First-principles data

Within DFT-PBEsol, In3GaAl2N6 (space group P3m1) (-1% uniaxial strain along [0001]) (remark: doubtful: the gap is so narrow that the bands may be inverted) is found to have a reciprocal of the direction-averaged inverse hole effective mass of 0.325 mₑ.

Within r2SCAN+D4, InGa$_4$AlAs$_6$ (space group R3) (lattice parameters set to InGa$_4$AlP$_6$ values) is found to have a reciprocal of the direction-averaged inverse hole effective mass of 0.232 mₑ.

Within DFT-PBE, HfSi5N8 (space group Pm) (on the lattice of GeSi5N8) is found to have a reciprocal of the direction-averaged inverse hole effective mass of 1.170 mₑ.

Within DFT-PBE, RbAgIn$_2$Br$_8$ (space group P-1) (remark: doubtful) is found to have a reciprocal of the direction-averaged inverse hole effective mass of 1.878 mₑ.

Within LDA+U, V$_2$AsPO$_8$ (space group I-4) (remark: doubtful) is found to have a reciprocal of the direction-averaged inverse hole effective mass of 6.055 mₑ.

Pb3Zr2SnO9 (space group P4/mmm) (at 4 GPa) was studied in revPBE, where its reciprocal of the direction-averaged inverse hole effective mass equals 1.696 mₑ.

Within DFT-r2SCAN, CsLuC$_2$O$_6$ (space group C2/c) (under uniaxial strain of +1% in the [100] direction) (remark: doubtful) is found to have a reciprocal of the direction-averaged inverse hole effective mass of 2.961 mₑ.

WSeTe (space group P-6m2) (under biaxial strain of +3% in the (0001) plane) was studied in DFT (LDA) (remark: doubtful: the gap is so narrow that the bands may be inverted), where its reciprocal of the direction-averaged inverse hole effective mass equals 0.768 mₑ.